Simulation summary

reconstructed β-Si3N4(0001) surface, free of adsorbates, one impact of a neutral 25 eV H atom, incident along the normal, aimed at a point 0.1 Å from the highest Si atom, on a line that passes 0.10 Å from Si 0.6 Å below the top and 1.66 Å from N at the top, slab at 0 K, at the moment of the greatest force on the projectile by r2SCAN molecular dynamics (remark: the pseudopotentials make the closest collision's repulsion too low; one trajectory, not a mean) → distance from the projectile to the nearest Si atom 0.69 Å, depth of the projectile (below the host's highest atom, negative above it) -0.05 Å, kinetic energy of the projectile 0.62 eV